Simulation summary

Ag2PtCl6 (Fm-3m) by HSE06@PBE => calculated band-gap energy 2.74 eV
AlB$_2$N$_2$P (I$\bar{4}$m2) by r²SCAN => calculated band-gap energy 1.26 eV
cadmoindite (CdIn$_2$S$_4$) by GGA-PBE => calculated band-gap energy 1.06 eV; vs experiment: band gap = 2.3 eV (spinel)
NbTiCN (P3m1) by revPBE => calculated band-gap energy 0.00 eV
K$_2$HgO$_2$ (I4/mmm) by PBE0@PBE => calculated band-gap energy 4.41 eV
LaRuGa (P4/nmm), on the lattice of LaRuSi by GGA-PBE => calculated band-gap energy 0.00 eV
lonsdaleite Si, +3% biaxial strain in the (10-10) plane, other dimensions held by B3LYP => calculated band-gap energy 1.49 eV; vs experiment: unstrained Si (4H, P63/mmc): optical gap = 1.2 eV (single crystal)
CaZn$_2$As$_2$ (P$\bar{3}$m1) by GGA-PBE => calculated band-gap energy 0.39 eV
ordered Ga$_{0.75}$Al$_{0.25}$Sb (P$\bar{4}$3m) by HSE06@PBE => calculated band-gap energy 0.96 eV
calcite-type ZnCO$_3$ by GGA-PBEsol => calculated band-gap energy 3.61 eV
ordered Sn$_{0.5}$Ge$_{0.5}$O$_2$ (I$\bar{4}$m2), -1.5% biaxial strain in the (100) plane by GLLB-SC => calculated band-gap energy 3.57 eV
K4SeS (P4/mmm) by HSEsol => calculated band-gap energy 3.14 eV